Calculated properties

Calculations on Ge3Si3N8 [P-6] with HSE06 yield a calculated electronic band gap of 4.68 eV. With SCAN, we obtain for SnSi$_2$(100) surface [C2/m] (12.3 Å layer with hydrogen surface passivation) a calculated electronic band gap of 0.83 eV. Calculations on Fe incorporated on the Nb sublattice ($\mathrm{Fe_{Nb}}$) in Ba$_2$ZrNbO$_6$ [Fm-3m] (1 in every 4 substituted) with PBE (remark: doubtful) yield a N(E) within ~0.4 eV of E$_F$ of 0.157 states/eV per atom. With PBE, we obtain for a thin (010)-oriented layer of Cd$_2$SnO$_4$ (ca. 10 Å thick, outermost cadmium exchanged for magnesium) an E$_{vac}$ − E$_{CBM}$ of 5.29 eV. Calculations on a free-standing 2D crystal of ordered In$_{0.5}$Ga$_{0.5}$S$_{0.5}$Se$_{0.5}$ [P6$_3$mc] (number of layers: 2) with PBE+D3(BJ) yield an E$_{vac}$ − E$_{VBM}$ of 5.88 eV. Calculations on the (010) surface of MoGeSi [Fdd2] (6.6 Å film) with LDA (remark: doubtful: it includes the strain energy of another functional's geometry) yield an E$_{surf}$ of 1.90 J/m^2. With PBEsol, we obtain for NiFe(10-10) surface [R-3m] (3.6 Å slab) a magnetic moment per atom of 1.78 μ_B/atom. Calculations on InGaO$_3$ [P1] with PBE yield an a-axis length of 3.226 Å, a length of lattice vector b of 6.446 Å and a c lattice constant of 6.468 Å. Calculations on a neutral As-on-Al antisite ($\mathrm{As_{Al}}$) in In$_2$AlPAs$_2$ [Cm] (30 atoms/cell) with PBEsol yield an average outward breathing displacement of the defect's nearest neighbours of 0.109 Å and a maximum change in position of a host atom of 0.254 Å. With PBE+rVV10L, we obtain for As incorporated on the S sublattice ($\mathrm{As_{S}}$) in a sheet of ordered AlTe$_{0.5}$Se$_{0.25}$S$_{0.25}$ (1 in every 4 substituted) (remark: doubtful) an E$_{vac}$ − E$_{VBM}$ of 5.08 eV. Calculations on TaWS$_2$Se$_2$ [P-6m2] with WC (remark: doubtful) yield a N(E) within ~0.4 eV of E$_F$ of 0.383 states/eV per atom. Calculations on a free-standing 2D crystal of BiSbSe$_3$ [R3m] (number of layers: 2) with r2SCAN (remark: doubtful) yield an E$_{vac}$ − E$_{VBM}$ of 5.46 eV. With HSE06@PBE, we obtain for ordered In$_{0.25}$Ga$_{0.75}$Te$_{0.25}$Se$_{0.75}$ [P3m1] a calculated largest energy gap near the Fermi level of 0.813 eV and a calculated energy gap between occupied and unoccupied states of 0.813 eV. With PBEsol, we obtain for As incorporated on the Si sublattice ($\mathrm{As_{Si}}$) (site 1 of 5) in ordered CoNiSi$_{3.5}$Ge$_{0.5}$ [Fmm2] (1 in every 14 substituted) a N(E) within ~0.4 eV of E$_F$ of 0.234 states/eV per atom. With PBE, we obtain for the (11-20) surface of ferroelectric LiTaO3 [R3c] (5.1 Å film) an E$_{vac}$ − E$_{CBM}$ of 2.36 eV. When CoSi2 (Fm-3m) is measured, the formation enthalpy is -24.6 kcal/mol, or -0.356 eV/atom (298 K). Calculations on CoSi$_2$ [P4/mmm] with PET-OMat-S (machine-learned potential) yield a formation energy per atom of -0.34 eV atom⁻¹. As measured, bulk Cu2O (Pn-3m) has a band gap of 2.17 eV (0 K, direct). Calculations on cuprite Cu$_2$O(111) surface (4.9 Å slab) with LDA yield a calculated lowest direct bandgap of 0.816 eV. With HSE06, we obtain for Sc$_2$CS(11-20) surface [P3m1] (5.6 Å slab) an E$_{vac}$ − E$_{VBM}$ of 3.76 eV. With PBE+D3(BJ), we obtain for a free-standing 2D crystal of TaSnSe$_4$ [P2/m] (1 monolayer) a work function Φ of 5.26 eV. With HSE06@PBE, we obtain for the (010) surface of Zn4S2SeTe [Cm] (6.1 Å film) an E$_{vac}$ − E$_{VBM}$ of 6.36 eV. With PBE, we obtain for AuCu$_3$Sn$_4$(10-10) surface [P-3m1] (11.0 Å slab) a calculated electronic band gap of 0.00 eV. With MACE-MPA-0 (machine-learned potential), we obtain for a neutral Se monovacancy ($\mathrm{V_{Se}}$) (site 2 of 4) in TiSnSe$_4$ [P3m1] (24 atoms per supercell, pure elements as reference) (remark: doubtful: it includes the strain energy of another functional's geometry) a formation enthalpy of 1.13 eV. With PBE, we obtain for Ni substituting for Li (4-fold site) in Li4NI [R-3m] (25% Ni) an a-axis length of 3.852 Å, a c lattice constant of 21.47 Å, an average distance from the impurity site to its closest neighbour of 1.808 Å and a volume change per atom of -2.860 %. Calculations on Fe$_3$Si(111) surface [Pm-3m] (8.3 Å slab) with PBE yield a work function Φ of 4.78 eV. With LDA, we obtain for the (100) surface of Cu2Sb-type MnAlGe [P4/nmm] (5.8 Å film) a magnetic moment per atom of 0.85 μ_B/atom. With PBEsol, we obtain for TaSnS$_2$(11-20) surface [P6$_3$/mmc] (8.2 Å slab) an E$_{surf}$ of 1.26 J/m^2. With r2SCAN, we obtain for Si substituting for Al (site 3 of 5) in Al5P2As3 [R3m] (1 in 15) an energy of substitution of 2.17 eV. Calculations on a neutral Bi interstitial in BiTeCl [P63mc] (under -1% of biaxial strain in the (0001) plane (on the ordered crystal's own axes), 24-atom cell) with PBE+D3(BJ) yield a maximum change in position of a host atom of 2.577 Å. With AM05, we obtain for Se incorporated on the N sublattice ($\mathrm{Se_{N}}$) (site 3 of 5) in Ga$_6$N$_5$P [Cm] (1 in every 10 substituted) (remark: doubtful: it includes the strain energy of another functional's geometry) an energy of substitution of 2.26 eV. With HSE06, we obtain for neutral interstitial P ($\mathrm{P_{i}}$) in GaAl$_5$P$_6$ [C222] (24 atoms/cell) (remark: doubtful) a calculated largest energy gap near the Fermi level of 0.366 eV, a net spin magnetic moment per cell of 0.498 μ_B and a largest atomic spin magnetic moment of 0.082 μ_B. With GLLB-SC, we obtain for a free-standing 2D crystal of WSTe [P-3m1] (number of layers: 2) a calculated electronic band gap of 1.48 eV. Calculations on SrCa2Cu3O6 [P2/m] with PBE yield an a-axis length of 5.518 Å, a length of lattice vector b of 3.297 Å and a c lattice constant of 8.719 Å.